Computed values

r²SCAN+U gives RhMn₃Li₂O₈ [#12] an electron DOS mass m_de of 0.56 mₑ, an effective density of states for electrons at T = 300 K of 1.1e+19 cm^-3, a separation between the lowest conduction band and the next one of the same spin of 0.27 eV, an energy of the opposite-spin conduction band minimum above the CBM of 0.83 eV, a hole effective mass m_p* of 2.5 mₑ and a m_dh* of 1.8 mₑ. r²SCAN+rVV10 gives Li2SrCaBr6 [R3] an electron DOS mass m_de of 0.36 mₑ, an effective density of states for electrons at T = 300 K of 5.4e+18 cm^-3, a spacing of the two lowest CBs of 0.76 eV, a hole effective mass m_p* of 2.8 mₑ, a m_dh* of 3.3 mₑ and an effective density of states for holes at T = 300 K of 1.5e+20 cm^-3.